First-principles data

When ZnCdMg$_{2}$Se$_{4}$ [P3m1] is calculated with BLYP+D3(BJ), the electron effective mass is 0.14 m_e.

When ZrZnK$_{2}$O$_{4}$ [F-43m] is calculated with PBE, the electron effective mass is 0.51 m_e.

When Ga3AlP4 [P3m1] (+2% uniaxial strain along [0001]) is calculated with rSCAN, the electron effective mass is 0.30 m_e.

We ran PBE on ZnMgO$_{2}$ [Cm] and found that its electron effective mass is 0.26 m_e.

We ran r2SCAN+rVV10 on Sb$_{2}$SSeI$_{2}$ [Pmn2$_{1}$] and found that its electron effective mass is 0.33 m_e.

When β-quartz GeO2 [P6222] (at 4 GPa) is calculated with optB88-vdW, the electron effective mass is 0.40 m_e.

We ran PBE on TiSi$_{3}$C$_{4}$ [P3m1] and found that its electron effective mass is 0.44 m_e.

When β-Si$_{3}$N$_{4}$ [P6$_{3}$/m] (+1.5% uniaxial deformation along [0001]) is calculated with PBE+D3, the electron effective mass is 0.50 m_e. Experiment gives Si3N4 (amorphous) an electron mass of 0.5 m_e (film, approximate value).